Crystal & Space group & Case & Method & Remark & Result \\
\hline
MnCaBa2O6 & #225 & - & GGA-PBEsol & - & density of states N(E) averaged over approximately E_F ± 0.2 eV 0.619 states/eV per atom; spin polarisation near the Fermi level 83.22 %; maximum site-projected spin moment 1.128 Bohr magnetons \\
Zr3O & P6322 & at 5 GPa & TM & - & density of states N(E) averaged over approximately E_F ± 0.2 eV 0.649 states/eV per atom \\
A15 SnNb3 & - & -2% (110) biaxial strain & HSE06 & doubtful: the cells may differ in a second way, such as a distortion that only some of them made, so their differences needn't come from the stated change & density of states N(E) averaged over approximately E_F ± 0.2 eV 0.821 states/eV per atom \\
V2Nb3Te4 & #8 & - & HSE06 & - & density of states N(E) averaged over approximately E_F ± 0.2 eV 0.477 states/eV per atom \\
Nb2V3Mo & R-3m & on the lattice of Nb2Cr3Mo & r2SCAN+rVV10 & - & density of states N(E) averaged over approximately E_F ± 0.2 eV 0.646 states/eV per atom \\
BaAgF6 & R-3m & - & r2SCAN-L & - & density of states N(E) averaged over approximately E_F ± 0.2 eV 0.696 states/eV per atom \\
Au4Rh & #71 & - & vdW-DF-cx & - & density of states N(E) averaged over approximately E_F ± 0.2 eV 0.844 states/eV per atom \\
Co3MoSi4 & #146 & -1.5% (10-10) biaxial strain & GGA-PBEsol & - & density of states N(E) averaged over approximately E_F ± 0.2 eV 0.748 states/eV per atom; strain energy 6.616 meV atom⁻¹; mean biaxial stress (tension positive) -6.022 GPa \\